First-principles data

compound	symmetry	theory	highest spin magnetic moment among all atomic sites [μ_B]
TiMnO4	#65	r2SCAN	2.836
Rb4Fe3HgF12	R-3m	PBE+U	3.770
LuNiSi	#62	PBE	0.000
V6Al16Pb7	Fm-3m	PBE	2.350
Zr4Cr3N7	#12	HSE03	3.299
NaTi2Mn6O13	#148	r2SCAN	3.940
BaMnSe2O7	#40	PBE+U	4.100
HfV2Si2	#57	PBE	0.000